{"formula": "low-density amorphous InGaZnO₄ (5.53 g/cm³)", "case": "O atom (bonded to 2 In and 2 Zn; 3.40 Å from the defect) at an O vacancy (charge +2; the missing O was bonded to 2 In and 1 Ga; nearest metals In at 2.5 Å, Ga at 3.0 Å, In at 3.0 Å, Zn at 3.1 Å and In at 3.3 Å)", "xc": "r²SCAN", "remark": "not checked against measurements; a learned potential made the glass; without the cell's charged background, about 0.2 eV higher per unit of positive charge; with the core hole its sign may differ", "ΔE_B(O 1s, initial state) with respect to the pristine-film O average [eV]": -0.16, "ΔE_B(O 1s, initial state) with respect to the same site in the defect-free cell [eV]": 0.21}